DFT results

[PET-OMat-S (machine-learned potential)] La2SbSe (space group Imma): isotropic shear modulus μ (Hill approximation) = 29.76 GPa, Hill-averaged Young's modulus = 76.47 GPa, highest Γ-point phonon frequency of the simulation cell = 159.8 cm^-1, E − E(R3̄m ordering) = 8.149 meV per atom, isotropic Poisson ratio (VRH) = 0.285, polycrystalline longitudinal elastic wave velocity v_l = 3.980 km/s
[r2SCAN meta-GGA] Mg₂Cd₃STe₄ (space group Cm, No. 8): isotropic shear modulus μ (Hill approximation) = 14.53 GPa, Hill-averaged Young's modulus = 39.07 GPa, isotropic Poisson ratio (VRH) = 0.345, polycrystalline longitudinal elastic wave velocity v_l = 3.586 km/s, transverse acoustic velocity v_T in polycrystalline form = 1.746 km/s
[PET-OMat-S (machine-learned potential)] Rh2Pt3 (space group R-3m): isotropic shear modulus μ (Hill approximation) = 77.07 GPa, Hill-averaged Young's modulus = 208.8 GPa, elastic stiffness coefficient c11 = 376.4 GPa, elastic stiffness coefficient c12 = 187.0 GPa, elastic stiffness coefficient c13 = 165.0 GPa, elastic stiffness coefficient c33 = 369.4 GPa
[r2SCAN meta-GGA] GaAlAu₂SSe₃ (space group P1, No. 1), constrained to the Ag₂AlGaSSe₃ lattice: isotropic shear modulus μ (Hill approximation) = 16.63 GPa, Hill-averaged Young's modulus = 43.54 GPa, isotropic Poisson ratio (VRH) = 0.309, polycrystalline longitudinal elastic wave velocity v_l = 3.012 km/s, transverse acoustic velocity v_T in polycrystalline form = 1.583 km/s